| compound | space group | case | functional | remark | result |
|---|---|---|---|---|---|
| CaNi4Sn2 | I4/mcm, #140 | Mn as a dilute alloying solute | DFT-r2SCAN | it replaces Sn | solution energy E_sol at solute saturation 0.70 eV; volume change of the host lattice -6.1 Å³ per solute atom; impurity magnetic moment 3.8 Bohr magnetons |
| BAs (boron arsenide) | - | Li_i diffusion, zinc-blende, 1+ charge state | RPA+ on r²SCAN's orbitals | this method missed its lab check | migration energy for three-dimensional diffusion 1.38 eV |
| Ba4YPt3O12 | C2/m, #12 | (010)-oriented surface, terminated by 2 O, with 2 O and Ba4YPt3O4 beneath | DFT-r2SCAN | - | surface energy γ 1.06 J/m² |
| Sc2Rh4InAl | P4/mmm | (101) surface, ending in half a plane of Sc over Rh | DFT-r2SCAN | - | surface energy γ 2.08 J/m² |